Simulation summary

DFT (r2SCAN) gives Be1 Gd2 O5 Sr1 [Pna2₁] an E_f of -3.38 eV per atom.

DFT (r2SCAN) predicts that M-type LuTaO4 [C2/c] has a theoretical minimum direct energy gap of 4.76 eV.

DFT (r2SCAN) predicts that RuBe2Zn [P4/mmm] has an average volume per atom of 10.6 A^3/atom.

DFT (r2SCAN) predicts that the (110) surface of Al2 Fe1 Mn1 [Pmmm] has a surface energy γ of 1.84 J/m^2.